DFT results

TASK gives an As dangling bond (backed by two Ga and one Al) with added NH2 near the interface of Al2O3 on As-terminated GaAs(001) (1.0 Å into the GaAs from interface 2, the lower As-terminated (001) face of GaAs against Al2O3) (remark: one site in one model; one charge is only metastable; a lower structure may be missing; the passivant also bonds to other atoms; includes a wider rearrangement of the stack; the same calculation in HSE06 missed its lab check) a thermodynamic charge transition level ε(+2/+1) referenced to the GaAs valence band maximum of -0.14 eV, a thermodynamic charge transition level ε(+2/0) referenced to the GaAs valence band maximum of -0.92 eV and a thermodynamic charge transition level ε(+1/0) referenced to the GaAs valence band maximum of -1.70 eV. HSE06 hybrid DFT gives P vacancy point defect near the junction of GaAs(001) and In0.5Ga0.5P lattice-coherent with it in the plane (z = 0.7 Å into In0.5Ga0.5P, with z = 0 at interface 1, site surrounded by 3 Ga and 1 In nearest neighbours) (remark: one site in one model; this method missed its lab check) a thermodynamic charge transition level ε(+1/0) referenced to the GaAs valence band maximum of 0.65 eV, a distance below the GaAs CBM of the Fermi level at which charge states +1 and 0 have equal formation energy of 0.60 eV, a thermodynamic charge transition level ε(+1/0) referenced to the In0.5Ga0.5P valence band maximum of 1.01 eV and a distance below the In0.5Ga0.5P CBM of the Fermi level at which charge states +1 and 0 have equal formation energy of 0.75 eV. r2SCAN meta-GGA gives O-vacancy defect near the interface between HfO2 and GaAs(110) (2.0 Å into amorphous HfO2 from interface 1, the upper GaAs(110) face against HfO2, site bonded to 3 Hf) (remark: one site in one model; a metastable level in HSE06; the glass itself may hold the carrier; the same calculation in HSE06 missed its lab check) a thermodynamic charge transition level ε(-1/-2) referenced to the GaAs valence band maximum of 0.62 eV.